Simulation summary

WZ AlAs by r2SCAN (remark: signs depend on the cell's orientation) => ionic contribution to the electro-optic coefficient r33 0.84 pm/V, ionic contribution to the electro-optic coefficient r51 -0.23 pm/V, ionic contribution to the electro-optic coefficient r13 -0.30 pm/V